SrMg2Au2In2 (space group R-3m); PET-MAD-S 1.6 (machine-learned potential) (remark: without LO-TO splitting); highest Γ-point phonon frequency 262 cm⁻¹